PtK$_2$C$_2$ (space group No. 164) was studied in r2SCAN, where its cohesive energy with SOC equals 4.57 eV atom⁻¹. Within r2SCAN, PtLiF$_5$ (space group No. 15) is found to have a cohesive energy with SOC of 3.59 eV atom⁻¹.